## reaction IrCp(CO)2* → Ir(cyclo[CCHCHCHCH])(CO)2* + H* on Ir(211)
harmonic transition-state theory on RPBE//rev-vdW-DF2 results
remark: an adsorbate's ring lies on the surface, and has nearly left its metal; it probably has a faster way to split
log₁₀(k_−1/s⁻¹), reverse step, per site with θ = 1 for each reacting adsorbate, T = 300 °C: 0.9

## the reaction BI* → B* + I* on Mo(111)
harmonic transition-state theory on optB88-vdW//rev-vdW-DF2 results
remark: the same calculation in rev-vdW-DF2 missed its lab check on barriers; no saddle, as the path falls straight to the products; a reactant or product has no intact minimum
log₁₀(k_−1/s⁻¹), reverse step, per site with θ = 1 for each reacting adsorbate, T = 300 °C: -35.5